DFT results

SrGaSiH [P-3m1]; r2SCAN+D3; theoretical Kane energy EP of the lowest direct interband transition 1.66 eV